Calculated properties

| formula | space group | functional | result |
|---|---|---|---|
| Ti2Ni3Zn2 | No. 166 | r²SCAN | quadrupole coupling size (Zn) 11.8 MHz; highest NQR line (Zn) 3.53 MHz |
| Mg2NiZn2 | No. 15 | r²SCAN | plasma frequency 5.12 eV; rms Fermi velocity 6.66 ×10⁵ m/s; resistivity times mean free path 13.7 ×10⁻¹⁶ Ω m²; lowest plasma frequency 4.69 eV; highest plasma frequency 5.33 eV; resistivity times mean free path along best axis 12.7 ×10⁻¹⁶ Ω m² |